Calculated properties

r²SCAN predicts that Sn at the (11-21)[1-100] symmetric tilt grain boundary in hcp Ru (one solute atom per 0.84 nm²) (remark: not checked against measurements; the host has moments that may be an artifact) has an E(solute at its as-cleaved free-surface site) − E(solute on a substitutional site in bulk Ru) of -3.10 eV.